First-principles data

Ga3AlN4 (P3m1), +1.2% shear strain between [0001] and [1-100] by PBEsol -> mean distance to the nearest neighbour 1.925 Å, shortest distance from Al to its first shell of neighbours 1.895 Å, longest distance from Al to its first shell of neighbours 1.921 Å
silver tantalate (AgTaO3) (#167), uniaxially strained by +1.5% along [0001], zero transverse strain by PBEsol -> mean distance to the nearest neighbour 2.075 Å, shortest distance from Ta to its first shell of neighbours 2.000 Å, longest distance from Ta to its first shell of neighbours 2.000 Å
KAgBr2 (#164), lattice parameters set to KAgCl2 values by r2SCAN -> mean distance to the nearest neighbour 2.886 Å, mean distance from the Br site to its 6 nearest neighbours 2.953 Å
silicon dioxide (SiO2) (#136), lattice parameters set to GeO2 values by PBE -> mean distance to the nearest neighbour 1.873 Å, mean distance from the Si site to its 6 nearest neighbours 1.913 Å
InGaAlP3 (#156), (0001)-plane biaxial strain: -3%, cell clamped out of plane by PBE -> mean distance to the nearest neighbour 2.376 Å, shortest distance from Al to its first shell of neighbours 2.339 Å, longest distance from Al to its first shell of neighbours 2.367 Å
LaRu3As2 (P6/mmm), +1.6% biaxial strain in the (0001) plane, other dimensions held by PBEsol -> mean distance to the nearest neighbour 2.625 Å, shortest distance from La to its first shell of neighbours 3.317 Å, longest distance from La to its first shell of neighbours 3.705 Å
KCdSb (#129), (001)-plane biaxial strain: +3%, cell clamped out of plane by PBEsol -> mean distance to the nearest neighbour 3.201 Å, shortest distance from Sb to its first shell of neighbours 2.981 Å, longest distance from Sb to its first shell of neighbours 2.981 Å
TaVF (#8), (001)-plane biaxial strain: +3%, cell clamped out of plane by LDA -> mean distance to the nearest neighbour 2.140 Å, shortest distance from V to its first shell of neighbours 2.035 Å, longest distance from V to its first shell of neighbours 2.212 Å